formula	symmetry	system	functional	remark	result
ordered Mg0.25Zn0.75Se	P-43m, #215	As replacing Mg, an ordered alloy	HSE06	-	no-phonon line energy for hole trapping by the defect in charge state 0 1.91 eV; reorganization energy for hole capture by the q = 0 defect 0.98 eV; mean phonon energy E_ph for capture of a hole by the 0 charge state 15 meV; lower bound on the HR factor for hole capture at charge 0 66.2; classical activation energy for non-radiative capture of a hole by the defect with charge 0 0.22 eV; emission peak energy for radiative hole capture in charge state 0 0.94 eV
ordered Ga0.125Al0.875N	Cm, #8	Pt at an interstitial site, an ordered alloy	HSE06	a lower state may be missing; not converged with the cell's size; this method missed its lab check on levels	zero-phonon line for electron capture in charge state +1 3.42 eV; reorganization energy for electron capture by the q = +1 defect 1.12 eV; peak photon energy emitted if electron capture by the +1 charge state is radiative 2.30 eV; emission FWHM at 300 K for electron capture in charge state +1 0.67 eV
ordered Ga0.5Al0.5Sb	P-4m2, #115	vanadium replacing Ga, an ordered alloy	HSE06	this method missed its lab check on levels	no-phonon line energy for hole trapping by the defect in charge state -1 0.74 eV; reorganization energy for hole capture by the q = -1 defect 0.14 eV; mean phonon energy E_ph for capture of a hole by the -1 charge state 20 meV; lower bound on the HR factor for hole capture at charge -1 7.0; classical activation energy for non-radiative capture of a hole by the defect with charge -1 0.63 eV; emission peak energy for radiative hole capture in charge state -1 0.60 eV
ordered In0.125Al0.875N	Cm, #8	Ba replacing Al, an ordered alloy, on the 2a site with 4 N neighbours at a mean 1.91 Å	HSE06	not checked against measurements	zero-phonon line for electron capture in charge state 0 3.19 eV; reorganization energy for electron capture by the q = 0 defect 0.71 eV; mean energy of the phonons coupled to electron capture by a center of charge 0 66 meV; lower limit on the Huang–Rhys factor for electron capture by a center of charge 0 10.7; configuration-coordinate crossing-point barrier for electron capture by the 0 charge state 2.17 eV; peak photon energy emitted if electron capture by the 0 charge state is radiative 2.48 eV